Computed values

Crystal; Symmetry; Functional; Computed band gap [eV]
Cd4MnSeS4; I-4, No. 82; r²SCAN+rVV10; 1.12
Nb5Bi; Cmmm; r2SCAN meta-GGA; 0.00
beta-Mn3Al9Si; -; r2SCAN meta-GGA; 0.00
CuHgInTe3; Cm; HSE06 hybrid DFT; 0.53